DFT results

At the PET-MAD-S 1.6 (machine-learned potential) level, half-Heusler MgCuSb (F-43m) (+0.75% biaxial strain in the (001) plane) (remark: without LO-TO splitting) shows a highest optical phonon frequency at Γ of 214 cm^-1.
According to MACE-MPA-0 (machine-learned potential), YTiFe2Co2 (Imm2) (remark: without LO-TO splitting) has a highest optical phonon frequency at Γ of 277 cm^-1.
According to PET-OMAD-S (machine-learned potential), Al2NP (P-4m2) (remark: without LO-TO splitting) has a highest optical phonon frequency at Γ of 534 cm^-1.
According to GFN1-xTB (tight binding), Al3P2As (P3m1) (-0.75% uniaxial strain along [0001]) (remark: without LO-TO splitting) has a highest optical phonon frequency at Γ of 420 cm^-1.